Computed values

Task: estimate the HSE06 result for a H interstitial (H_i) in stannite Cu2CdSnSe4 (I-42m, No. 121).
Answer: transition level ε(1+/0) measured from the VBM 0.61 eV and transition level ε(1+/0) measured down from the CBM 0.00 eV

Q: What does r²SCAN give for an isolated Ca impurity in C11b WSi2 (remark: it replaces W; with a chemical potential of -0.94 eV for the replaced atom)?
A: The enthalpy of solution from the pure element is 3.20 eV.